According to rev-vdW-DF2, Ti(CH3NCH2) adsorbed on N/Ti-terminated TiN(100) has a shortest Ti-N distance (adsorbate Ti, surface N) of 1.88 angstrom, a shortest Ti_ads–Ti_surf distance of 2.86 angstrom, a shortest N-Ti distance (adsorbate N, surface Ti) of 2.18 angstrom, a largest Ti-C bond length inside the adsorbate of 2.51 angstrom, a largest C-H bond length inside the adsorbate of 1.16 angstrom and a r(Ti–N) within the adsorbate of 2.03 angstrom.